Computed values

formula; case; theory; remark; distance from Si to its nearest bonded C neighbour [Å]; max. Si-C bond distance [Å]; height h above the top non-H atom of the adsorbate-free slab [Å]
bare monoclinic HfO2(001); Si atom (bonded to 4 C) of intact adsorbed SiMe4, coverage 0.95 per nm²; r2SCAN+rVV10; the surface is metastable, as it has a lower form; 1.87; 1.90; 3.1